Computed values

(112̄0) ordered InP₀.₄As₀.₆ surface (R3m), 8.6 Å film / DFT-PBE / electron affinity 4.08 eV
(101̄0) aluminum nitride surface, 16.3 Å film / DFT-PBE / electron affinity 2.91 eV [measured: AlN (wurtzite, P63mc): electron affinity 1.9 eV (298 K)]
(100) thorium oxyselenide surface (P4/nmm), 6.0 Å film / r²SCAN+rVV10 / electron affinity 2.59 eV
zinc-blende CdTe (F-43m), (110) surface, 9.2 Å film / DFT-PBEsol / electron affinity 3.83 eV [measured: CdTe (cubic, F-43m): electron affinity 4.28 eV]
Hf₂ZrS₆ (C2/m), nanosheet, 2 layers / PBE+D3(BJ) / electron affinity 5.27 eV
InN, (10-10) film, about 12 Å thick, with Al for the outermost In / DFT-PBEsol / electron affinity 4.76 eV
(112̄0) IGZO surface (R3m), 8.3 Å film / DFT-PBE / electron affinity 4.69 eV
(112̄0) ordered AlP₀.₅As₀.₅ surface (R3m), 5.9 Å film / WC / electron affinity 5.33 eV